When ordered GeSe0.75S0.25 [P-1, No. 2] is calculated with rev-vdW-DF2, the ρ is 5.079 g cm⁻³, the mean nearest-neighbour distance is 2.528 angstrom, the lattice constant a is 5.828 angstrom, the unit-cell parameter b is 5.830 angstrom and the c-axis lattice parameter is 10.87 angstrom.
When NbPt3SSe7 [P3m1, No. 156] is calculated with rev-vdW-DF2, the ρ is 8.276 g cm⁻³, the mean nearest-neighbour distance is 2.533 angstrom, the lattice constant a is 3.690 angstrom, the c-axis lattice parameter is 21.49 angstrom and the mean distance d_avg of the 6 nearest atoms from the Nb site is 2.602 angstrom.
When HfZr5C3N3 [Cm, No. 8] is calculated with DFT (r2SCAN), the ρ is 7.899 g cm⁻³, the mean nearest-neighbour distance is 2.300 angstrom, the lattice constant a is 14.28 angstrom, the unit-cell parameter b is 3.281 angstrom, the c-axis lattice parameter is 6.574 angstrom and the lattice angle β of the conventional cell is 103.3 °.
We ran DFT (PBEsol) on TaSiC2 [P3m1] (P3m1 order with 12% unlike pairs) and found that its ρ is 7.966 g cm⁻³, its mean nearest-neighbour distance is 1.962 angstrom, its lattice constant a is 3.210 angstrom and its c-axis lattice parameter is 21.78 angstrom.